According to r2SCAN, tetragonal GdOs2GeSi (I4mm) has a net spin moment of 1.44 Bohr magnetons per atom.
At the r2SCAN level, tetragonal VW4Si10 (I4/mmm) shows a D(EF) with spin-orbit interaction of 0.18 per eV per atom and a cohesive energy per atom with spin-orbit coupling (SOC) of 5.75 eV per atom.
At the r2SCAN+rVV10 level, cubic ThBi (Pm-3m) shows an occupied Bi 6p band centre relative to EF of -2.47 eV.
At the r2SCAN with spin–orbit coupling level, monoclinic Eu(SCN)2 (C2/c) shows a spin magnetization μ₀M of 0.63 T.